DFT results

HSE06//r2SCAN+rVV10 predicts that the clean (2×2) adatom-reconstructed Si(111) surface, with rest atoms, after uptake of 5.2 I atoms/nm² (1.53 nm² slab cell) (remark: a rebuilt layer, which a real surface needn't reach; r2SCAN+rVV10 missed its lab check on level shifts) has an energy of the highest occupied electronic state in the slab's upper half, with the vacuum level at zero of -5.67 eV and a conduction band edge of the slab's upper half on the absolute (vacuum) scale of -4.07 eV.
r2SCAN+rVV10 predicts that the reaction Ti-O + HCl → Ti-Cl + H-O of one molecule with one Ti-O bond in TiO2 (amorphous) (via the lowest-energy TS located among the bonds studied) (remark: barely checked against measurements; a learned potential made the glass; probably about 0.2 eV too low, to judge by coupled cluster on molecules; the search is unsure in glasses with a metal; the molecule may have easier ways to react; the attacked bond doesn't fully break) has an E_a (from the molecule's lowest state next to the bond) of 0.02 eV.
B3LYP-D4/C-PCM predicts that the intermediate in the aqueous cleavage of the Si-Si bond of SiH2(SiH3)-SiH3 (a cluster model of silicon) by water (6 further explicit waters, in pure water, direct path with no adduct; at this point: with the bond broken and a new group on the center) has a Si-Si bond distance (bond to the leaving group) of 4.121 Å, a Si–O distance to the incoming group of 1.669 Å and an entering group–reaction centre–leaving group bond angle of 44 degrees.
r²SCAN predicts that Hf on Y's site in cubic Y2O3 in Ia-3 (charge -1, on the Y site with 6 O at 2.25 to 2.33 Å) has an O Bader charge (one atom, 5.4 Å from the defect center) of -1.47 e.
r2SCAN with semicore states predicts that an O atom (bonded to 2 In, 1 Ga and 1 Zn at 1.89 to 2.31 Å) in amorphous In-Ga-Zn oxide (In:Ga:Zn = 3:2:1) (defect-free, quenched sample 7) (remark: such values missed their lab check; a learned potential made the glass) has a ¹⁷O quadrupole coupling constant (C_Q) of 2.26 MHz.
HSE06 predicts that a vacancy on the N sublattice next to substitutional B on the Al site (V_{N}–B_{Al}) in wurtzite AlN in P63mc (charge +2, spin 1/2, about Cs symmetry, nucleus: N with 4 Al at 1.84 to 1.91 Å, 1.84 Å from the atom with the most spin, mean of 2 alike) has a smallest-magnitude principal value of the ¹⁴N hyperfine tensor of 4.96 MHz, an intermediate-magnitude principal value of the ¹⁴N hyperfine tensor of 5.00 MHz, an A(¹⁴N) principal value (largest in magnitude) of 9.80 MHz and a core-polarization contribution to the ¹⁴N isotropic hyperfine coupling constant of -1.39 MHz.
HSE06 on r2SCAN geometries predicts that a Ga atom (bonded to 5 O; 3.96 Å from the defect) at interstitial H (charge -1; as a hydroxyl; nearest metals Ga at 2.4 Å, Ga at 2.6 Å, Ga at 2.6 Å, In at 2.7 Å and In at 3.4 Å) in amorphous In-Ga mixed oxide with a molar In-to-Ga ratio of 1:1 (remark: such values missed their lab check; a learned potential made the glass; metals trap two of the electrons, and in HSE06 such forms are almost never as stable as charge +1) has a ⁷¹Ga quadrupole coupling C_Q (eQV_zz/h) of 16.3 MHz.
collision theory for hard spheres 5 Å across gives the gas-phase oxidative addition of Si2H6 to Mo(C6H6)(CO)2 to form Mo(C6H6)(SiH3)2(CO)2 (remark: not checked against measurements; no saddle was found, and the real rate may be far lower; may be far slower at low pressure) a common logarithm of an upper bound on the second-order rate coefficient in cm³ molecule⁻¹ s⁻¹ at 100 °C in the infinite-pressure limit of -9.5, a common logarithm of an upper bound on the second-order rate coefficient in cm³ molecule⁻¹ s⁻¹ at 200 °C in the infinite-pressure limit of -9.4, a common logarithm of an upper bound on the second-order rate coefficient in cm³ molecule⁻¹ s⁻¹ at 300 °C in the infinite-pressure limit of -9.4 and a common logarithm of an upper bound on the second-order rate coefficient in cm³ molecule⁻¹ s⁻¹ at 400 °C in the infinite-pressure limit of -9.4.
TASK on r2SCAN geometries predicts that MgZnO2 (Pmc21) with Ta on 6.25% of the Zn sites (1.3×10²¹ cm⁻³) (ordered alloy, periodic array of neutral dopants, at the undoped r2SCAN lattice, site symmetry m, no spin-orbit coupling) (remark: not checked against measurements; another form is close in energy, and other methods may prefer it; dopant states pin the Fermi level, so the carrier count is an estimate) has a shift of the valence band maximum on doping, referenced to the host atomic cores of -0.052 eV, a Bloch spectral weight of the VB edge of 79 %, a Ta contribution to the valence band maximum of 0.1 %, a host-core-aligned shift of the conduction band minimum (CBM) with doping of 0.467 eV, a spectral weight retained by the conduction band edge of 59 % and a proportion of the CBM wavefunction residing on Ta of 13 %.
LAK on r2SCAN geometries predicts that SiGe (F-43m) with Mn on 1.56% of the Si sites (3.7×10²⁰ cm⁻³) (ordered alloy, periodic array of neutral dopants, at the undoped r2SCAN lattice, no spin-orbit coupling) (remark: not checked against measurements; the valence band edge is ill-defined) has a calculated mean energy of the 2nd-lowest spin-majority impurity band within the band gap above the VB edge of 0.44 eV, a calculated second-lowest majority-spin in-gap impurity band bottom above the VBM of 0.26 eV, a calculated top of the second-lowest majority-spin impurity band in the band gap, measured from the valence-band maximum of 0.61 eV, a filling fraction of the second-lowest in-gap impurity band in the majority-spin channel of 3 %, a Mn weight of the second-lowest majority-spin in-gap impurity band of 21 % and a projection of the second-lowest majority-spin in-gap impurity band onto the atoms adjacent to Mn of 31 %.
LC-ωPBE-D3(BJ)/SMD//B3LYP-D4 predicts that the Ge-N bond-breaking reaction in wet etching of an oxidized germanium nitride surface (modeled as the cluster GeF3-NHGe(OH)3) by aqueous HF (extra explicit waters: 3, etchant: 1 M, mechanism: associative, path: alternative to the lowest found) (remark: this method missed its lab check) has a Gibbs free energy barrier at 25 °C (largest rise from the reactants or any preceding minimum) of 56.5 kJ mol⁻¹.
RPBE on PBEsol geometries predicts that Hf on W's site at the ⟨100⟩ edge dislocation in W in Im-3m (Burgers vector ⟨100⟩, line along ⟨011⟩, glide plane (011), one defect per 8.9 Å of line) (remark: the same calculation in r2SCAN missed its lab check) has a defect–dislocation binding energy, positive for attraction of 1.14 eV.
HSE06 ΔSCF predicts that an Al atom (bonded to 4 O at 1.79 to 1.94 Å and 1 Al at 2.46 Å; 1.5 Å from the defect's centre; 2.4 Å into the amorphous Al2O3 from the interface at the Ga face (0001) of Al0.25Ga0.75N) at an O vacancy (charge 0; 2.7 Å into the amorphous Al2O3 from the interface at the Ga face (0001) of Al0.25Ga0.75N) in a stack of Al2O3/Al0.25Ga0.75N(0001) (remark: atoms' shifts narrowly missed their lab check; one small model of the interface; the glass has partly ordered; atoms move off their sites; the frozen core made Al's shifts 12% off in test molecules; includes this model's interface dipole) has an Al 2p CLS vs. the mean BE in the defect-free Al0.25Ga0.75N interior of -0.11 eV.
r²SCAN predicts that an O atom (bonded to 3 Ga; 3.59 Å from the defect) at interstitial H (charge +1; as a hydroxyl; nearest metals Ga at 2.3 Å, Ga at 2.6 Å, Ga at 2.7 Å, Ga at 2.7 Å and Ga at 2.9 Å) in a-Ga2O3 (remark: such values missed their lab check; a learned potential made the glass) has a ¹⁷O quadrupole coupling constant (C_Q) of 5.93 MHz and an electric field gradient asymmetry parameter of 0.21.
HSE06 at r2SCAN's lattice predicts that N on O's site next to W on Hf's site in HfZrO4 in Pc (polar orthorhombic phase, Hf and Zr in alternate (001) planes, charge +3, at a 3-fold site of O, C1 symmetry, local vibrational mode: the highest of 2, mainly a stretch of W-N) (remark: its lab check passed, but had no case like this; the structure may be metastable in r2SCAN) has a wave number within the harmonic approximation of 948 cm^-1.
ωB97M-V/SMD//B3LYP-D4 gives the first transition state in the aqueous oxidation of the Ge-Si bond of Ge(OH)3-SiH3 (a cluster model of SiGe) by H2O2 with F⁻ (3 further explicit waters, etchant at 1 mol/L, its parts already together, multistep oxidation; at this point: Si-F forms) a Wiberg bond order between the central Ge and the leaving Si of 0.90, an IAO partial charge of the central Ge of 1.28 e and an IAO-derived partial atomic charge on the Si being displaced of 0.53 e.
r²SCAN predicts that an In atom (bonded to 5 O; 3.04 Å from the defect) at interstitial H (charge -1; as a hydroxyl; nearest metals Ga at 2.4 Å, Ga at 2.6 Å, In at 2.6 Å, Ga at 2.7 Å and In at 3.0 Å) in amorphous In-Ga mixed oxide with a molar In-to-Ga ratio of 1:2 (remark: such values missed their lab check, which had only other elements; a learned potential made the glass; metals trap two of the electrons, and in HSE06 such forms are almost never as stable as charge +1; the sign means little, as η is near 1) has a ¹¹⁵In C_Q of -335 MHz and an electric field gradient asymmetry parameter of 0.92.
r2SCAN+rVV10 predicts that the reaction Si-O + HCl → Si-Cl + H-O of one molecule with one Si-O bond in Al2SiO5 (amorphous) (at one Si–O bond, 1.57 Å long, picked to give a low transition state, the attacked Si bound to 4 O and the leaving O bound to 1 Si and 1 Al at 134° to the bond, taken at the TS) (remark: a learned potential made the glass; the attacked bond doesn't fully break) has a Bader charge on Si at the site of attack of 3.22 e, an AIM charge on the departing oxygen atom of -1.54 e, a QTAIM charge of the molecule's Cl atom of -0.71 e and a transferred-H Bader charge of 0.65 e.
r²SCAN gives interstitial O near the interface of HfO2 on Si(001) (6.5 Å into the amorphous HfO2 from interface 1, the upper (001) face of Si against HfO2, bonded to 3 Hf + 1 O at charge 0, bonded to 3 Hf at charge -2) (remark: one site in one model; one charge is only metastable; includes a wider rearrangement of the stack; its depth differs with its charge; the same calculation in HSE06 missed its lab check) a trap energy E_T − E_V for the 0/-2 transition, referenced to the Si valence band of -1.26 eV.
HSE06 on r2SCAN+rVV10 geometries gives P-doped γ-InSe (space group R3m), 3.12% P on the Se sublattice, 5.3×10²⁰ cm⁻³ (bulk vdW solid, neutral dopant array, 3-fold In-coordinated site in the lower half of the layer (z), undoped-host lattice parameters from r2SCAN+rVV10, site point group 3m, SOC off) (remark: this method missed its lab check; another form is close in energy, and other methods may prefer it) an absorption-edge blueshift of 0.459 eV.
r2SCAN+rVV10//rev-vdW-DF2 gives the dissociation of adsorbed SiBr3N(CH3)2 into adsorbed N(CH3)2 and SiBr3 on Si-terminated ZrSi2(021) (lattice parameters c < a < b) (remark: not checked against measurements) a reaction energy for separately adsorbed reactants and products of -1.47 eV.
r2SCAN+rVV10 predicts that substitutional Mg on the Mo site (Mg_{Mo}) in 2H-MoTe2 has a shortest Mg–Te separation, defect charge +1 of 2.79 Å, an off-center displacement of Mg (charge state +1) of 0.28 Å, a shortest Mg–Te separation, defect charge -2 of 2.81 Å and an off-center displacement of Mg (charge state -2) of 0.07 Å.
DD-PBE0 on HSE06 geometries predicts that the Li interstitial next to substitutional Lu on the Hf site (Li_{i}–Lu_{Hf}) in m-HfO2 (spin-1/2 center with charge +1 and roughly C1 symmetry) has a total spin population on the Hf atoms of -0.04 electrons, a total spin population on the Li atoms of 0.00 electrons, a total spin population on the Lu atoms of 0.00 electrons and a total spin population on the O atoms of 1.04 electrons.
dielectric-dependent r2SCAN hybrid on r2SCAN geometries gives substitutional Be on the Ga site at a pure-screw threading dislocation (b = c) in GaN in P63mc (b = [0001], line direction [0001], lowest-energy core found, one defect every 10.4 Å along the line) (remark: the same calculation in r2SCAN missed its lab check in Si; the core shifts or is rebuilt, so it depends on the defects' spacing) an E_b to the dislocation (E_b > 0 attractive), E_F at midgap, q_core = +1, q_bulk = -1 of 1.91 eV.
rev-vdW-DF2//r2SCAN+rVV10 predicts that the reaction Y-O-H* + Zr(NMe2)4 → Y-O-Zr(NMe2)3* + HNMe2 (next cycle's ligand exchange; following O-H* + YCp3 → O-Y(C5H5)2* + CpH and then O-Y(C5H5)2* + H2O → O-Y(C5H5)(OH)* + CpH and then O-Y(C5H5)(OH)* + H2O → O-Y(OH)2* + CpH; the grafted Y is bonded to three O and one OH of the surface) on hydroxylated α-cristobalite SiO2(101) (single silanols, 4.9 OH/nm²) (A_cell = 1.63 nm²) (remark: r2SCAN+rVV10 missed its lab check on barriers; a barrierless path may exist; a lower path may exist; a surface group had already gained or lost an atom, unlike in the equation; the starting fragment isn't quite the equation's) has an activation energy from the adsorbed state of 0.43 eV, a transition state energy E_TS referenced to the non-interacting reactants of -1.35 eV, a reverse barrier from the adsorbed products of 0.84 eV and an overall ΔE‡ including the desorption step (greatest rise from any state to any that follows it) of 0.87 eV.
r2SCAN with semicore states predicts that an O atom (bonded to 1 In, 2 Ga and 1 Zn at 1.84 to 2.23 Å) in amorphous In-Ga-Zn oxide (In:Ga:Zn = 1:4:1) (defect-free, quenched sample 8) (remark: such values missed their lab check; a learned potential made the glass) has a ¹⁷O quadrupole coupling constant (C_Q) of -3.66 MHz.
r2SCAN+rVV10//rev-vdW-DF2 predicts that Mo(N(CH3)2)4 adsorbed on Mo(110) precovered with 9.1 CO per nm² (slab cell with a surface area of 1.75 nm²) (remark: the same calculation in rev-vdW-DF2 missed its lab check on clean surfaces) has a surface binding energy of the adsorbate, E_b (negative if bound) of -3.01 eV.
r²SCAN predicts that copper substituted for silicon at the coincidence interface between silicon-terminated CoSi2(111) and nitrogen-terminated WC-structured TaN(0001) (solute on an Si site 3.6 Å from the interface, one per 0.86 nm², 7:12 cell match, 10.9° rotation, TaN strain -2.2% and -2.2%) (remark: not checked against measurements; an idealized interface, with no sites tried inside the TaN; a lower structure may exist; the clean interface may be only metastable) has an impurity segregation energy with respect to a substitutional lattice site in bulk CoSi2 (negative if bound) of -0.50 eV.
r2SCAN molecular dynamics predicts that the recoil ejection of ZrF from the surface of initially bare monoclinic ZrO2(-111), then modified (O replaced by 2 F: 0.8 per nm²) (kick along the outward normal to the group ZrF as a whole with ligands that it shared with its neighbours, which has 5 Zr-O, 1 Zr-F and 1 F-Zr bonds to the surface and whose Zr lies 1.15 Å below the highest atom, 1.33 nm² cell at 0 K, one trajectory after a recoil of 21.11 eV) (remark: may be off, as the trajectory didn't conserve energy well) has an outgoing polar angle θ_out of ZrF2O at the point of escape of 54 degrees, an E_trans,∥(ZrF2O) on clearing the surface of 1.09 eV, a rovibrational kinetic energy of ZrF2O as it clears the surface of 2.77 eV, a slab kinetic energy at the moment of ZrF2O escape of 3.52 eV and a largest slab-atom displacement at the moment the ejected ZrF2O comes clear of 1.31 Å.
r²SCAN gives CdS in F-43m (pure shear stress on the (111) plane in the [1-10] direction) a separation of the cadmium–sulfur neighbours most extended by the load when sheared to 36.8% strain of 2.591 Å and a separation of the cadmium–sulfur neighbours most extended by the load when sheared to 38.5% strain of 2.595 Å.
rev-vdW-DF2 gives an adjacent Nb-on-W and C-on-Se substitution pair in suspended monolayer 2H-WSe2 (remark: such values missed their lab check) an E(-/2-) - E_VBM of 2.01 eV, an E_CBM - E(-/2-) of -0.41 eV and a (-1/-2) transition level referenced to vacuum of -3.30 eV.
r²SCAN predicts that a Zn atom (with a share of the trapped electrons; neighbours O at 1.91 and 1.97 Å; nearest metal Ga at 2.49 Å; 1.5 Å from the defect) at an O vacancy (charge 0; the missing O was bonded to 2 In, 1 Ga and 1 Zn; nearest metals Zn at 1.5 Å, Ga at 1.6 Å, In at 2.7 Å, In at 2.7 Å and Zn at 3.2 Å) in amorphous In-Ga-Zn-O (In:Ga:Zn = 2:1:2) (remark: such values missed their lab check; a learned potential made the glass) has a C_Q(⁶⁷Zn) of 43.5 MHz and an electric field gradient asymmetry parameter of 0.51.